DFT results

At the r²SCAN+rVV10 level, monoclinic CuNbO3(111) (C2/m, monoclinic) (remark: perhaps lowered by a distortion) shows a surface energy γ of 0.8 J/m². According to DFT (r2SCAN), orthorhombic TbRhSb (Pnma, orthorhombic) has an enthalpy of formation of -1.1 eV/atom.